Calculated properties

HISS run on O vacancy with added H and F near the interface of amorphous SiO₂ on amorphous InGaZnO₄, z = 1.6 Å into amorphous SiO₂, with z = 0 at interface 1 (remark: one site in one model; shallow levels aren't counted; includes a wider rearrangement of the stack) finished: stable charge q between the valence and conduction band edges of a-InGaZnO₄ = 2 e